We ran HSE06 on r2SCAN+rVV10 geometries on Li+Ti co-substituted AlN in the zinc blende structure (cation site fractions: Li 4.17%, Ti 8.33%) (0 GPa, Al42Ti4Li2N48 quasirandom supercell, single configuration) (remark: this method missed its lab check) and found that its calculated band gap (counting any defect levels) is 2.23 eV. We ran DFT-LDA on rock salt AlN with In on 41.7% of the cation sites (stress-free, one quasi-random Al28In20N48 cell) (remark: the same calculation in HSE06 missed its lab check) and found that its calculated band gap (counting any defect levels) is 2.09 eV. When the antipolar Pbca polymorph of ZrO2 with cerium on 12.5% of the metal sites (each cation plane normal to the polar phase's b axis filled before the adjacent one is started) (no external stress, supercell composition Zr28Ce4O64) is calculated with r2SCAN+rVV10 (remark: not checked against measurements), the calculated band gap (counting any defect levels) is 2.45 eV. When the perovskite modification of KTaO3 ((001) film at 0% biaxial strain, space group Pm-3m) is calculated with DD-PBE0 on r2SCAN+rVV10 geometries (remark: not checked against measurements), the calculated band gap is 3.76 eV. We ran DFT-LDA on P42/nmc tetragonal Hf0.5Zr0.5O2, Yb on 12.5% of cation sites, compensating O vacancies on 3.12% of O sites (0 GPa, Hf14Zr14Yb4O62 quasirandom supercell, single configuration) (remark: not checked against measurements; 4f levels left out) and found that its calculated band gap (counting any defect levels) is 3.85 eV. When P42/nmc tetragonal ZrO2, Zn on 3.12% of cation sites, compensating O vacancies on 1.56% of O sites (epitaxially strained to the (001) plane of the polar phase at 0% biaxial strain, in its own lowest-energy orientation, single Zr31ZnO63 SQS) is calculated with DFT-LDA (remark: not checked against measurements), the calculated band gap (counting any defect levels) is 3.96 eV. We ran r2SCAN+rVV10 on anatase TiO2 with 3 Hf for Ti in 8 formula units (one quasi-random cell, stress-free, space group P2) (remark: not checked against measurements) and found that its calculated band gap is 2.65 eV. We ran GGA-PBEsol on wz-AlN with a cation-site Er concentration of 50% (0 GPa, Al24Er24N48 quasirandom supercell, single configuration) (remark: the same calculation in HSE06 missed its lab check; 4f levels left out) and found that its calculated band gap (counting any defect levels) is 2.43 eV. We ran DFT-LDA on w-ZnO with 2.08% S on the anion sublattice (no external stress, supercell composition Zn48O47S) (remark: the same calculation in HSE06 missed its lab check) and found that its calculated band gap (counting any defect levels) is 0.79 eV. We ran r2SCAN+rVV10 on antipolar orthorhombic (Pbca) ZrO2 doped with 6.25 cat.% Gd, charge-compensated by oxygen vacancies on 1.56% of the O sites (epitaxially strained to the (001) plane of the polar phase at +2% biaxial strain, in its own lowest-energy orientation, single Zr30Gd2O63 SQS) (remark: not checked against measurements; 4f levels left out) and found that its calculated band gap (counting any defect levels) is 3.87 eV. When Pca2₁ ZrO2 with 3.12% La on cation sites and 1.56% F on anion sites (0 GPa, Zr31LaO63F quasirandom supercell, single configuration) is calculated with HSE (remark: not checked against measurements), the calculated band gap (counting any defect levels) is 5.55 eV. When wz-AlN with a cation-site Dy concentration of 33.3% (0 GPa, Al32Dy16N48 quasirandom supercell, single configuration) is calculated with HSE (remark: this method missed its lab check; 4f levels left out), the calculated band gap (counting any defect levels) is 3.85 eV.